First-principles data

We ran r²SCAN on LaRh2Si2N [I4/mmm] (+3% biaxial strain in the (100) plane) and found that its wavenumber of the lowest-lying optical phonon at the Brillouin zone centre (negative if imaginary) is 96.90 cm-1. When PdCo2Sn4 [R-3m] is calculated with SevenNet-0 (machine-learned potential), the wavenumber of the lowest-lying optical phonon at the Brillouin zone centre (negative if imaginary) is 71.72 cm-1. When Zn2CdHgS3Se [Amm2] is calculated with PET-OMat-S (machine-learned potential) (remark: without LO-TO splitting), the highest phonon wavenumber at q = 0 (without LO–TO splitting) is 284 cm-1. We ran MACE-MPA-0 (machine-learned potential) on LaEr2Al [P4/mmm] and found that its arithmetic mean of the Voigt and Reuss shear moduli is 30.48 GPa, its Young's modulus E in the Hill approximation is 76.01 GPa, its elastic constant C11 is 89.40 GPa, its elastic constant C12 is 28.69 GPa, its elastic constant C13 is 38.89 GPa and its elastic constant C33 is 62.01 GPa. We ran GGA-PBEsol on TaWInC [P-6m2] and found that its wavenumber of the lowest-lying optical phonon at the Brillouin zone centre (negative if imaginary) is 51.90 cm-1, its phonon-limited basal-plane resistivity at 300 K is 21.29 uOhm cm, its phonon resistivity ρ_ph parallel to c at T = 300 K is 100.4 uOhm cm, its electron-phonon coupling constant λ is 0.552 and its electronic mean free path ℓ at 300 K is 4.611 nm. We ran r²SCAN on Ag2RbPS4 [I-42m] and found that its static dielectric constant is 9.0. We ran GAM on CaMgPd2Si2 [P-3m1] (on the lattice of CaMgPd2Ga2) (remark: doubtful: it relaxed to a cell whose proportions differ from the given one's by over 8%) and found that its D(E) averaged from about 0.2 eV below to about 0.2 eV above E_F is 0.423 states/eV per atom. We ran DFT-LDA on Ca3Zn [P-6m2] (remark: doubtful) and found that its average Fermi velocity is 2.177 10⁵ m/s. When LaAgSi2 [Cmcm] is calculated with DFT-LDA, the D(E) averaged from about 0.2 eV below to about 0.2 eV above E_F is 0.292 states/eV per atom. We ran r²SCAN on HfPtSn2S8 [C2/m] and found that its directional harmonic mean hole mass ⟨1/m_h*⟩⁻¹ is 0.968 m₀. We ran GGA-PBEsol on SiTe2 [I-42d] (-1.6% uniaxial strain along [001]) and found that its mean atomic volume is 32.4 A^3/atom. We ran PET-OMat-S (machine-learned potential) on MgZn2O3 [Cmc21] and found that its mean atomic volume is 12.3 A^3/atom. We ran GGA-PBEsol on W2RuIr [I4/mmm] and found that its bulk modulus B is 347 GPa. We ran GGA-PBEsol on InHBr [Immm] (remark: doubtful) and found that its unit-cell edge length c is 15.34 Å. When Ba2Ca2SiGeSe8 [Pm] is calculated with HSE, the wavenumber of the lowest-lying optical phonon at the Brillouin zone centre (negative if imaginary) is -51.86 cm-1. We ran optB86b-vdW on Y2ScInN4 [P4/mmm] and found that its mean atomic volume is 13.4 A^3/atom. When AlAsSiSe [P3m1] is calculated with mTASK, the calculated direct band gap is 3.188 eV. We ran r2SCAN+rVV10 on Sn3Ge2Se10 [P-3m1] (remark: doubtful: it relaxed to a cell whose proportions differ from the given one's by over 8%) and found that its calculated VBM–CBM gap is 0.24 eV. We ran PBEsol+D3(BJ) on CsPSSe2 [Immm] (+1.6% uniaxial strain along [100]) (remark: doubtful: it relaxed to a cell whose proportions differ from the given one's by over 8%) and found that its mean atomic volume is 28.1 A^3/atom. We ran PBEsol+D3(BJ) on PbCd5Te6 [R3] and found that its enthalpy of formation is -0.16 eV/atom. When rock-salt MgSe [Fm-3m] is calculated with SCAN, the mean atomic volume is 20.3 A^3/atom. When ZrPt2S2Se4 [C2/m] is calculated with DD-PBE0, the calculated direct band gap is 1.231 eV. We ran r2SCAN+D3(BJ) on SeO2 [P42/mbc] (+0.75% shear strain between [110] and [001]) and found that its wavenumber of the lowest-lying optical phonon at the Brillouin zone centre (negative if imaginary) is 47.72 cm-1. We ran SG4 on Sr3CaSO3 [Pm-3m] and found that its ω_max(Γ) of the simulation cell is 355.7 cm-1, its Voigt-Reuss-Hill Poisson ratio ν_VRH is 0.225, its longitudinal sound speed in the polycrystalline material is 5.847 km s⁻¹, its speed of sound (shear waves, polycrystal) is 3.482 km s⁻¹ and its Debye characteristic temperature from elastic data is 427.9 K. We ran r2SCAN+SOC on Rb2LiIrBr6 [P-3m1] and found that its mean atomic volume is 30.6 A^3/atom. When Y2S2Se [Immm] is calculated with PET-OMAD-S (machine-learned potential), the wavenumber of the lowest-lying optical phonon at the Brillouin zone centre (negative if imaginary) is 56.76 cm-1. We ran HSE12s on NiCuAl2 [Fm-3m] (remark: without LO-TO splitting) and found that its highest phonon wavenumber at q = 0 (without LO–TO splitting) is 312 cm-1. We ran MACE-MPA-0 (machine-learned potential) on LaLuCu2O2Se2 [P4mm] (remark: without LO-TO splitting) and found that its highest phonon wavenumber at q = 0 (without LO–TO splitting) is 439 cm-1. We ran PET-OMAD-S (machine-learned potential) on LiTiRhSn [F-43m] (remark: without LO-TO splitting) and found that its highest phonon wavenumber at q = 0 (without LO–TO splitting) is 403 cm-1. We ran rVV10 on SrMgAl4 [P6/mmm] (+1% uniaxial strain along [11-20]) and found that its D(E) averaged from about 0.2 eV below to about 0.2 eV above E_F is 0.518 states/eV per atom. When Zr2VC3 [Immm] is calculated with PET-MAD-S 1.6 (machine-learned potential), the wavenumber of the lowest-lying optical phonon at the Brillouin zone centre (negative if imaginary) is 130.4 cm-1. We ran HSE on hexagonal Mn3Sn [P63/mmc] and found that its total magnetic moment per atom is 3.16 μB/atom.